ordered Zr0.5Ti0.5Co (No. 131)
functional: r2SCAN
density ρ: 7.146 g/cm³
mean nearest-neighbor separation: 2.648 Å
cell length a: 6.215 Å
c lattice constant: 6.183 Å

Al4V3C6 (No. 166)
functional: r2SCAN
density ρ: 4.175 g/cm³
mean nearest-neighbor separation: 1.997 Å
cell length a: 3.171 Å
c lattice constant: 45.61 Å
average distance from the V site to its 6 nearest neighbors: 2.168 Å

SrYGa8 (No. 12)
functional: PBEsol
density ρ: 6.172 g/cm³
mean nearest-neighbor separation: 2.638 Å
cell length a: 11.21 Å
unit-cell parameter b: 4.542 Å
c lattice constant: 8.372 Å
conventional unit cell angle β: 112.1 degrees

Pb2Hg2SSe3 (No. 8)
functional: PBEsol
density ρ: 8.826 g/cm³
mean nearest-neighbor separation: 2.722 Å
unit-cell parameter b: 4.191 Å
c lattice constant: 7.038 Å
conventional unit cell angle β: 101.0 degrees
average distance from the Hg site to its 5 nearest neighbors: 2.851 Å

Ta5CuAl4 (No. 123)
functional: r2SCAN
density ρ: 11.02 g/cm³
mean nearest-neighbor separation: 2.793 Å
cell length a: 2.810 Å
c lattice constant: 20.54 Å
average distance from the Ta site to its 12 nearest neighbors: 2.842 Å

SC16 GaAs, +1% uniaxial strain along [110]
functional: r2SCAN
density ρ: 5.662 g/cm³
mean nearest-neighbor separation: 2.415 Å
shortest As–X distance (X in the first shell): 2.413 Å
maximum first-shell bond length around arsenic: 2.528 Å
average transverse strain: -0.201 %
experiment: unstrained GaAs (zincblende, F-43m): density 5.32 g/cm³ (300 K)

MnFe4Pt15 (No. 123)
functional: r2SCAN
density ρ: 18.00 g/cm³
mean nearest-neighbor separation: 2.743 Å
cell length a: 3.893 Å
c lattice constant: 19.51 Å
average distance from the Pt site to its 12 nearest neighbors: 2.755 Å

Pt2Ag (No. 63)
functional: r2SCAN
density ρ: 17.41 g/cm³
mean nearest-neighbor separation: 2.775 Å
cell length a: 4.082 Å
unit-cell parameter b: 11.99 Å
c lattice constant: 3.883 Å

Al3BiTe2 (No. 139)
functional: r2SCAN
density ρ: 5.978 g/cm³
mean nearest-neighbor separation: 2.886 Å
cell length a: 4.160 Å
c lattice constant: 17.50 Å
average distance from the Al site to its 6 nearest neighbors: 2.933 Å

Hf2FeIn (P4/mmm)
functional: PBEsol
density ρ: 12.10 g/cm³
mean nearest-neighbor separation: 2.785 Å
cell length a: 3.114 Å
average distance from the Hf site to its 13 nearest neighbors: 2.976 Å

InTiTe2 (No. 123)
functional: r2SCAN
density ρ: 6.279 g/cm³
mean nearest-neighbor separation: 3.010 Å
cell length a: 4.257 Å
c lattice constant: 6.097 Å
average distance from the Ti site to its 6 nearest neighbors: 3.023 Å

BaYPb (No. 139)
functional: r2SCAN
density ρ: 6.268 g/cm³
mean nearest-neighbor separation: 3.434 Å
cell length a: 4.989 Å
c lattice constant: 18.45 Å
average distance from the Pb site to its 9 nearest neighbors: 3.532 Å